When Heusler GdCu2In is calculated with HSE12s, the total magnetic moment per atom is 1.8 μ_B/atom. We ran SCAN0 on NaCeS2 (R-3m) and found that its total magnetic moment per atom is 0.2 μ_B/atom. We ran rVV10+U on defect chalcopyrite MnGa2S4 (ε_biax = +3% in the (001) plane) and found that its total magnetic moment per atom is 0.7 μ_B/atom. When Pd3FeAg2 (P4/mmm) is calculated with HSE06, the total magnetic moment per atom is 0.7 μ_B/atom. We ran PBEsol+SOC on V4S3O3 (C2) and found that its total magnetic moment per atom is 0.8 μ_B/atom. When Ta2NbVS8 (Pmm2) is calculated with LDA, the total magnetic moment per atom is 0.0 μ_B/atom. When MnSnF6 (P-1) is calculated with HSE06 (remark: not the ground state), the total magnetic moment per atom is 0.6 μ_B/atom. When RbErTe2 (R-3m) (on the lattice of KErTe2) is calculated with HSE06, the total magnetic moment per atom is 0.8 μ_B/atom. We ran r2SCAN0 on FeTaO4 (I-4m2) (ε_biax = -3.6% in the (001) plane) and found that its total magnetic moment per atom is 0.0 μ_B/atom. We ran MS2 on NbCr2 (Fd-3m) (same cell size and shape as VCr2) and found that its total magnetic moment per atom is 0.0 μ_B/atom. We ran HSEsol on W4TiC5 (P-6m2) and found that its total magnetic moment per atom is 0.1 μ_B/atom. We ran r2SCAN on hcp Ni (P6_3/mmc) and found that its total magnetic moment per atom is 0.7 μ_B/atom. In experiments on Ni (Fm-3m), the saturation moment per atom is 0.6 μB (bulk value). When HfCo2Ga (Fm-3m) (uniaxially strained by -3% along [111]) is calculated with HSE06, the total magnetic moment per atom is 0.7 μ_B/atom. Measurements on unstrained HfCo2Ga (L2_1, Fm-3m) find a saturation moment per atom of 0.135 μB. When cubic spinel ZnV2O4 is calculated with PBEsol (remark: not the ground state), the total magnetic moment per atom is 0.5 μ_B/atom. We ran r2SCAN on CrRh3 (Pm-3m) and found that its total magnetic moment per atom is 0.4 μ_B/atom. We ran PBEsol+SOC on Cs2MoOBr5 (I4mm) (biaxially strained by +3% in the (001) plane, cell otherwise fixed) and found that its total magnetic moment per atom is 0.1 μ_B/atom. We ran PBEsol+SOC on Cu2AlBiO6 (R3) and found that its total magnetic moment per atom is 0.2 μ_B/atom. When TiCrIr6 (P4/mmm) is calculated with r2SCAN, the total magnetic moment per atom is 0.1 μ_B/atom. We ran HSE06 on TaNi2 (P6/mmm) (same cell size and shape as MoNi2) and found that its total magnetic moment per atom is 0.2 μ_B/atom. When NdHI2 (P63/mmc) is calculated with rVV10, the total magnetic moment per atom is 0.8 μ_B/atom. When GeCu2O4 (C2/c) (uniaxially strained by -1.2% along [100]) is calculated with r2SCAN+D3(BJ), the total magnetic moment per atom is 0.0 μ_B/atom. We ran HSE06 on Li3CeBi2 (P-3m1) (ε_biax = -1.5% in the (10-10) plane) and found that its total magnetic moment per atom is 0.2 μ_B/atom. When Co7In (Fm-3m) is calculated with PBEsol, the total magnetic moment per atom is 1.3 μ_B/atom. We ran LDA on FeCd2 (Cmcm) (same cell size and shape as FeZn2) and found that its total magnetic moment per atom is 0.7 μ_B/atom. We ran r2SCAN+rVV10 on FeNiSb (P-62m) (remark: not the ground state) and found that its total magnetic moment per atom is 0.9 μ_B/atom. As measured, FeNiSb (C1_b half-Heusler, F-43m) has a saturation moment per atom of 0.787 μB. We ran rev-vdW-DF2+U on NiSnO3 (R-3) and found that its total magnetic moment per atom is 0.4 μ_B/atom. When Mo2InGaO8 (Imm2) is calculated with rVV10, the total magnetic moment per atom is 0.2 μ_B/atom. We ran WC on PdNi2Al (P4/mmm) (uniaxial ε_[001] = -1.5%, ε_⊥ = 0) and found that its total magnetic moment per atom is 0.1 μ_B/atom. When VPd5 (Cmmm) is calculated with PBEsol+SOC, the total magnetic moment per atom is 0.1 μ_B/atom. When CsNdS2 (P6_3/mmc) is calculated with WC, the total magnetic moment per atom is 0.8 μ_B/atom. We ran r2SCAN+rVV10 on MnFe2Co3 (P4/mmm) (ε_biax = +1.2% in the (110) plane) and found that its total magnetic moment per atom is 2.3 μ_B/atom. We ran PBEsol on VGaFe2 (P4/mmm) (same cell size and shape as VGaRu2) and found that its total magnetic moment per atom is 0.0 μ_B/atom.